DFT results

Compound, Space group, Theory, Result
K2CsAs7P4, P-1, r²SCAN+rVV10, largest Brillouin figure n⁷p²/ρv 4634.3 10⁻⁹ m² s/kg; change of the mean refractive index with pressure 120.26 10⁻³ per GPa; largest acousto-optic figure of merit for longitudinal sound 986.8 10⁻¹⁵ s³/kg
Li2Ca3Al7, R-3m, DFT-PBEsol, logarithmic mean energy of the phonons that couple 23.0 meV; product of λ and the phonons' mean square energy 232 meV²
antiperovskite SnSr3O, -, r²SCAN with spin-orbit coupling, inversion energy by r2SCAN (negative if inverted) -0.07 eV
Rb2ThCl6, P-3m1, DFT (LDA), depth of absorption at 30.4 nm by TDDFT 66.3 nm; depth of absorption at 58.4 nm by TDDFT 9.9 nm; reflectance at 30.4 nm by TDDFT 0.55 %; reflectance at 58.4 nm by TDDFT 7.5 %; depth of absorption at 30.4 nm over that at 58.4 nm 6.7